We ran r2SCAN on Sn₂Pb₃Sr₃O₂ (R-3m) (1 + 1 superlattice) and found that its formation enthalpy is -1.1 eV per atom.
When ordered TaAs₀.₅P₀.₅ (Imm2) (1 + 1 superlattice) is calculated with r2SCAN, the average volume per atom is 17 Å³/atom.